Calculated properties

According to r²SCAN+rVV10//rev-vdW-DF2, the reaction HfH(cyclo[CCHCHCHCH])CpCl* → HfHCpCl* + cyclo[CCHCHCHCH]* on Hf/N-terminated HfN(100) (remark: this method puts whole depositions too far uphill) has a surface reaction energy ΔE, each adsorbate in its own cell of 0.55 eV.
At the RPBE//rev-vdW-DF2 level, the reaction SiH2Cl2* → SiH2Cl* + Cl* on Si-terminated NiSi2(111) precovered with 5.2 CH2CHCH2 per nm² (1.15 nm² cell) (remark: not checked against measurements; the surface itself rearranges; the layer has a lower arrangement that the search missed; the search may have missed a lower arrangement of the layer) shows a surface reaction energy ΔE, each adsorbate in its own cell of 0.74 eV.
According to RPBE//r²SCAN+rVV10, the etch step (*Si)2SiBr2 + Br2(g) → (*Si)SiBr3 + *SiBr (Br2 breaking the Si-Si back bond; once the site has reacted with 1 Br2) on Si(100)-(2×1):Br with one Br on each dimer atom (1.18 nm² cell) (remark: not checked against measurements; a ligand bridges two atoms, which the equation doesn't show; includes the strain of a crowded layer; one ligand starts as a bridge to another atom; other bonds change too) has a reaction energy with the separated reactants as the zero of energy of 0.28 eV.
At the HSE06-D3(BJ)//r²SCAN+rVV10 with a ωB97M-V cluster correction level, the reaction O-H* + O-Pd(hfac)* → (O)2Pd* + Hhfac (later ligand exchange; following O-H* + Pd(hfac)2 → O-Pd(hfac)* + Hhfac; the grafted Pd is bonded to one O and one OH of the surface) on amorphous SiO2 with a surface OH density of 4.1 nm⁻² (1.45 nm² cell) (remark: not checked against measurements; may be largely strain; one patch of a glass that a learned potential made) shows an energy of reaction including desorption of the gaseous product of 3.35 eV, a reaction energy to the adsorbed products, before desorption of 1.34 eV and a ΔE for desorption of the volatile product of 2.01 eV.
According to r²SCAN+rVV10, the reaction Pt(MeCp)Me3 → Pt(MeCp)Me2* + Me* (dissociative adsorption) on bare Pt(111) (1.07 nm² cell) (remark: not checked against measurements; its electronic state is in doubt) has a reaction energy with the separated reactants as the zero of energy, to the product of -2.65 eV.
According to RPBE//rev-vdW-DF2, CH2C(CH2)NH* → CH2C(CH2)N* + H* on η2-CuAl(001) (Al/Cu-terminated, axis convention b < c < a) (remark: not checked against measurements) has a surface reaction energy ΔE, each adsorbate in its own cell of 0.49 eV.
At the rev-vdW-DF2//r²SCAN+rVV10 level, the reaction ZrCl4 → ZrCl3* + Cl* (dissociative adsorption) on bare β-Si3N4(0001) (1.50 nm² cell) (remark: not checked against measurements; other bonds change too) shows an E_rxn of the product vs. separated reactants of -5.58 eV.
At the RPBE//r²SCAN+rVV10 level, the reaction SiH3* → SiH2* + H* (decomposition of an adsorbed fragment; the group's H moves to a surface N atom that is two bonds from its site, and its Si atom bonds to a surface In atom that is three or more bonds from its site) at two bonded surface atoms (In-H and N-SiH3) on otherwise uncovered (10-10) surface of InN (1.61 nm² cell) (remark: not checked against measurements; other bonds change too; the product isn't quite the equation's) shows an E_rxn of 0.25 eV.
At the rev-vdW-DF2 level, the reaction CH3OH* → CH3O* + H* on Rh(111) precovered with 1.9 (EtCp) per nm² (1.57 nm² cell) (remark: not checked against measurements) shows a surface reaction energy ΔE, each adsorbate in its own cell of -0.05 eV.
At the r²SCAN+rVV10//rev-vdW-DF2 level, the dissociation of adsorbed N(CH3)2 into adsorbed CH3NCH2 and H on Ni/Si-terminated NiSi(010) (b < a < c setting) (remark: not checked against measurements) shows a surface reaction energy ΔE, each adsorbate in its own cell of -0.68 eV.
At the RPBE//rev-vdW-DF2 level, Br transfer from adsorbed SiBrN(CH3)2 to the Si/Ti-terminated C54-TiSi2(131) surface (unit cell with a < b < c) to give SiN(CH3)2* and Br* (remark: not checked against measurements; a pose with a barely broken bond is lower) shows a surface reaction energy ΔE, each adsorbate in its own cell of -1.34 eV.
According to RPBE//rev-vdW-DF2, MoCl(ads) → Mo(ads) + Cl(ads) on Mo3Si(110) (Si termination) with 5.9 Si nm⁻² preadsorbed (1.35 nm² cell) (remark: this method puts whole depositions too far uphill; the surface itself rearranges; the products may have a lower form, or attract) has a surface reaction energy ΔE, each adsorbate in its own cell of 0.54 eV.
According to r²SCAN+rVV10//rev-vdW-DF2, the reaction Al(CH3CH(CH2)CH3)2(acac)* → Al(CH3CH(CH2)CH3)(acac)* + CH3CH(CH2)CH3* on Al/Cu-terminated θ-CuAl2(101) (acac: acetylacetonate) (remark: this method puts whole depositions too far uphill) has a surface reaction energy ΔE, each adsorbate in its own cell of -0.87 eV.
According to rev-vdW-DF2//r²SCAN+rVV10, the reaction O-H* + O-AlMe2* → (O)2AlMe* + CH4 (later ligand exchange; following O-H* + AlMe3 → O-AlMe2* + CH4; the grafted Al is bonded to one O and one OH of the surface) on hydroxylated α-Al2O3(0001) surface (15.3 bridging OH nm⁻²) (1.37 nm² cell) (remark: not checked against measurements) has a reaction energy to the separated products at the best site found of -1.57 eV.
According to r²SCAN+rVV10//rev-vdW-DF2, CO2 dissociation to CO + O on Ir(211) with 9.1 preadsorbed CO per nm² (1.09 nm² cell) (remark: not checked against measurements) has a surface reaction energy ΔE, each adsorbate in its own cell of 0.21 eV.
At the optB88-vdW//rev-vdW-DF2 level, the reaction cyclo[CH(SiCl3)CHCHCHCH]* → (Cp)* + SiCl3* on Si-terminated ZrSi2(021) (axes c < a < b) (remark: not checked against measurements) shows a surface reaction energy ΔE, each adsorbate in its own cell of -0.44 eV.
According to rev-vdW-DF2, the dissociation of adsorbed CH3N to adsorbed CH3 and N on Sc/Si-terminated ScSi(010) (unit cell with c < a < b) (remark: not checked against measurements) has a surface reaction energy ΔE, each adsorbate in its own cell of -0.46 eV.
At the RPBE//rev-vdW-DF2 level, the surface reaction Mo(NH2)(PF3)4(ads) → Mo(NH2)(PF3)3(ads) + PF3(ads) on Mo/N-terminated β-Mo2N(001) (remark: this method puts whole depositions too far uphill) shows a surface reaction energy ΔE, each adsorbate in its own cell of -1.10 eV.
At the rev-vdW-DF2//r²SCAN+rVV10 level, the etch step F2(g) → F (on 1 O) + F (on 2 Zn) (F2 breaking its F-F bond) on InGaZnO4 (amorphous, clean surface) (1.16 nm² cell) (remark: not checked against measurements; a lower product lies off this path; one patch of a glass that a learned potential made) shows a product energy minus the sum of the isolated reactant energies of -2.46 eV.
According to rev-vdW-DF2, the HI* dissociation step to H* + I* on RhAl(110), Al/Rh termination, 4.9 I per nm² precoverage (1.01 nm² cell) (remark: not checked against measurements; an adsorbed state may be short-lived) has a surface reaction energy ΔE, each adsorbate in its own cell of -1.10 eV.
According to HSE06-D3(BJ)//r²SCAN+rVV10 with a CCSD(T) cluster correction, the reaction Ga(C2H5)2* → GaH(C2H5)* + C2H4(g) (β-hydride elimination; the group's β H atom goes to the Ga atom that bore the alkyl) at the two atoms of one dimer (Ge-Ga(C2H5)2 and Ge-H) on otherwise H-covered Si(001)-2×1, with its top layer of Ge (2.36 nm² cell) (remark: not checked against measurements) has an energy of reaction including desorption of the gaseous product of 1.38 eV, a reaction energy to the adsorbed products, before desorption of 0.85 eV and a ΔE for desorption of the volatile product of 0.53 eV.
According to RPBE//rev-vdW-DF2, the reaction Ru(dmbd)(CO)3* → Ru(dmbd)(CO)2* + CO* on Ru(10-15) (dmbd: 2,3-dimethylbutadiene) (remark: this method puts whole depositions too far uphill; a bond is so stretched that an adsorbate may be little more than its pieces) has a surface reaction energy ΔE, each adsorbate in its own cell of -1.01 eV.
At the r²SCAN+rVV10//rev-vdW-DF2 level, the reaction HCl* → Cl* + H* on Al/Ir-terminated IrAl(110) precovered with 7.8 Cl per nm² (1.02 nm² cell) (remark: not checked against measurements; the layer rearranges into a higher form than its reference, and a lower one may exist) shows a surface reaction energy ΔE, each adsorbate in its own cell of -0.25 eV.
At the r²SCAN+rVV10 level, the reaction Se-Se + CH3OH → Se-OCH3 + H-Se of one molecule with one Se-Se bond in amorphous GeSe2 (at one 2.35 Å bond picked as typical, with the attacked Se bonded to 1 Se and 1 Ge, and the leaving Se to 1 Se and 1 Ge at an angle of 100° to the bond) (remark: this method missed its lab check on reaction energies; a learned potential made the glass) shows a ΔE_rxn (vs. free molecule + empty glass, negative = favourable) of 1.08 eV.
At the r²SCAN+rVV10//rev-vdW-DF2 level, CHC(a) → C2(a) + H(a) on the Al-terminated (100) face of NiAl (remark: not checked against measurements) shows a surface reaction energy ΔE, each adsorbate in its own cell of 0.24 eV.
According to r²SCAN+rVV10//rev-vdW-DF2, Al(CH3)2ClF* → Al(CH3)2Cl* + F* on the Al-terminated D0₂₃ ZrAl3(110) surface (remark: this method puts whole depositions too far uphill) has a surface reaction energy ΔE, each adsorbate in its own cell of 0.07 eV.
At the r²SCAN+rVV10//rev-vdW-DF2 level, the elementary step MoO2Br2(ads) + H(ads) → MoO2Br(ads) + HBr(ads) on the Si-terminated (110) surface of Mo5Si3 (remark: this method puts whole depositions too far uphill) shows a surface reaction energy ΔE, each adsorbate in its own cell of 1.42 eV.
According to rev-vdW-DF2, the reaction Co(iPr-dad)* → Co* + iPr-dad* on Co/Si-terminated CoSi2(110) (iPr-dad: 1,4-diisopropyl-1,4-diazabutadiene) (remark: this method puts whole depositions too far uphill) has a surface reaction energy ΔE, each adsorbate in its own cell of -0.30 eV.
At the optB88-vdW//rev-vdW-DF2 level, the reaction AlClF2* → AlF2* + Cl* on Al-terminated Ni2Al3(10-11) (remark: this method puts whole depositions too far uphill) shows a surface reaction energy ΔE, each adsorbate in its own cell of 0.22 eV.
At the HSE06-D3(BJ)//r²SCAN+rVV10 level, the reaction PHC(CH3)3* → PC(CH3)3* + H* (decomposition of an adsorbed fragment; the group's H moves to a surface Ge atom that is three or more bonds from its site, and its P atom bonds to a surface Ge atom that is two bonds from its site) at the two atoms of one dimer (Ge-PHC(CH3)3 and Ge-H) on Ge(001)-(2×1), bare except at the reaction site (2.56 nm² cell) (remark: not checked against measurements) shows an E_rxn of 0.34 eV and a reaction energy into the product at the optimal site identified of 0.18 eV.
At the optB88-vdW//rev-vdW-DF2 level, the reaction AlH(N(CH3)3)* → AlH* + N(CH3)3* on Al/Ru-terminated RuAl(110) (remark: this method puts whole depositions too far uphill) shows a surface reaction energy ΔE, each adsorbate in its own cell of 0.40 eV.
At the r²SCAN+rVV10//rev-vdW-DF2 level, the reaction N2O* → N2* + O* on Mo(110) precovered with 4.5 N(CH3)2 per nm² (1.12 nm² cell) (remark: not checked against measurements; an adsorbed state may be short-lived; it may split as it lands) shows a surface reaction energy ΔE, each adsorbate in its own cell of -3.67 eV.